Crystal & Symmetry & Case & Functional & ΔE relative to the R-3m ordered structure (40% unlike pairs) [meV/atom] \\
\hline
GeBi2Te4 & R3m, rhombohedral & R3m order with 20% unlike pairs & GFN1-xTB (tight binding) & -33.63 \\